Simulation summary

RPBE//r2SCAN+rVV10 gives the reaction Al* + 3 F* + 2 HCl(g) → Al vacancy + AlFCl2(g) + 2 HF(g) at a top Al atom (originally bonded to 5 F) on α-AlF3(11-20) (1.39 nm² cell) (remark: r2SCAN+rVV10 missed its lab check on which materials etch) an overall reaction energy per removed atom of 2.64 eV. harmonic transition-state theory on r2SCAN+rVV10//rev-vdW-DF2 gives the reaction CHNH* → CNH* + H* on Ni(111) (remark: the same calculation in rev-vdW-DF2 missed its lab check on barriers) a 200 °C forward rate constant, log10(k/s⁻¹) of 5.4, a 300 °C forward rate constant, log10(k/s⁻¹) of 6.9, a 400 °C forward rate constant, log10(k/s⁻¹) of 8.0 and a log10 of the reverse reaction rate per site in s⁻¹ at unit coverages and 300 °C of 4.2. r2SCAN+rVV10 gives the band of the bend of OH bonded to Ge (the lower in wavenumber of 2 such; one mode per cell) at the reacting site after the step O-H* + HfCl4 → O-HfCl3* + HCl on OH/H-terminated Ge(100)-(2×1) (one of each per dimer, all OH on the same side of the dimer row) (1.3 nm² cell) (remark: not checked against measurements; this method's intensities are noisy on Si and Ge, and weak ones by twofold or more; the product may have lower forms) an infrared band strength per cell for out-of-plane polarisation of 12 km/mol. rev-vdW-DF2//r2SCAN+rVV10 predicts that the reaction C4H12NOSi* + H2 → C4H13NOSi + H* at a full inhibitor layer of bis(dimethylamino)dimethylsilane (bound by SiMe2(NMe2)2 + H* → SiC4H12N* + C2H7N; 2.3 per nm²) on hydroxylated monoclinic ZrO2(-111), with 4.5 bridging OH per nm² (1.33 nm² cell) (remark: r2SCAN+rVV10 missed its lab check on layers' densities and losses; a higher saddle may lie on the way) has an activation energy E$_a$ referenced to the adsorbed state of 1.70 eV and a transition-state energy relative to the separated reactants of 1.62 eV.